Calculated properties

When triclinic Ag2Br6RbV (P1) is calculated with r²SCAN+U+rVV10, the site moments (V) is 1.88 μB. When monoclinic Co5Ir2 (C2/m) is calculated with r²SCAN, the site moments (Ir) is 0.85 μB. When trigonal CrNpO6Y (P-31c) is calculated with r²SCAN+U, the site moments (Cr) is 2.37 μB, the site moments (Np) is 1.19 μB and the site moments (O) is -0.05 μB. When rhombohedral HfMn4V (R3m) is calculated with r²SCAN, the site moments (Hf) is -0.23 μB and the site moments (V) is -2.13 μB. When orthorhombic MnO8PdSr4 (Cmmm) is calculated with r²SCAN+U, the site moments (Mn) is 2.60 μB and the site moments (Pd) is 0.07 μB. We ran r²SCAN on orthorhombic AlScZn (Immm) and found that its site moments (Sc) is 0.09 μB. We ran r²SCAN+rVV10 on triclinic C16H20CoN14 (P-1) and found that its site moments (Co) is 2.52 μB. When trigonal Br6PuRbY (P-31c) is calculated with r²SCAN+U, the site moments (Y) is 0.03 μB and the site moments (Pu) is 5.55 μB. When monoclinic C16H12I2MnN8 (C2/c) is calculated with r²SCAN+rVV10, the site moments (Mn) is 4.23 μB. When hexagonal CrNb3Se6 (P6_322) is calculated with r²SCAN, the site moments (Cr) is 3.10 μB. We ran r²SCAN+U on rhombohedral NaO6Sc2U (R3) and found that its site moments (U) is 0.90 μB. When monoclinic GeKO5Pu (C2/c) is calculated with r²SCAN+U, the site moments (Pu) is 2.73 μB. When ZrCr3Ge2 (P63/mmc) is calculated with r²SCAN, the site moments (Zr) is -0.18 μB and the site moments (Ge) is -0.07 μB. When tetragonal Ag5Y4Zr (P4/mmm) is calculated with r²SCAN, the site moments (Zr) is 0.59 μB. When monoclinic Ca2O6RuTl2 (C2/m) is calculated with r²SCAN, the site moments (Ru) is 1.22 μB. When NiRh4Pt4 (I4/mmm) is calculated with r²SCAN, the site moments (Ni) is 1.13 μB, the site moments (Rh) is 0.69 μB and the site moments (Pt) is 0.33 μB. When rhombohedral Np3PuRb4S8 (R-3m) is calculated with r²SCAN+rVV10, the site moments (Pu) is 4.79 μB. When K2Li2US4 (C2/m) is calculated with r²SCAN, the site moments (U) is 1.92 μB. When CeAgMnF6 (P-31c) is calculated with r²SCAN+U, the site moments (Ce) is 0.94 μB and the site moments (Mn) is 4.27 μB. When CaFeV(P2O7)2 (P1) is calculated with r²SCAN+U, the site moments (Fe) is 4.06 μB and the site moments (V) is -1.51 μB. We ran r²SCAN+U on rhombohedral Ce3NaO8Rb4 (R-3m) and found that its site moments (Ce) is 0.34 μB. We ran r²SCAN on Zr4TiZn (Cmmm) and found that its site moments (Ti) is 1.59 μB and its site moments (Zn) is -0.05 μB. We ran r²SCAN+U on monoclinic F5MnV (C2/c) and found that its site moments (Mn) is 4.20 μB and its site moments (V) is 1.55 μB. We ran r²SCAN+rVV10 on rhombohedral Te8Ti4V (R-3m) and found that its site moments (V) is 2.52 μB. We ran r²SCAN on hexagonal Cd2Y (P6/mmm) and found that its site moments (Y) is 0.12 μB. When Rb3K3NiBr8 (R-3m) is calculated with r²SCAN+U+rVV10, the site moments (Ni) is 1.68 μB. We ran r²SCAN+rVV10 on monoclinic AgPuRbS3 (P2_1/m) and found that its site moments (Ag) is -0.03 μB and its site moments (Pu) is 4.06 μB. When rhombohedral Gd2(C3H2O6)3·6H2O (R32) is calculated with r²SCAN+rVV10, the site moments (Gd) is 6.89 μB. When monoclinic AgCrP2Se6 (C2) is calculated with r²SCAN+rVV10, the site moments (Cr) is 2.92 μB. When monoclinic MnNi2Pd8 (C2/m) is calculated with r²SCAN, the site moments (Mn) is 4.16 μB and the site moments (Ni) is 1.17 μB. We ran r²SCAN on trigonal Cu2F9HgK3 (P-3m1) and found that its site moments (Cu) is 0.76 μB. We ran r²SCAN on tetragonal CrMnTa4 (P4/mmm) and found that its site moments (Cr) is 0.38 μB.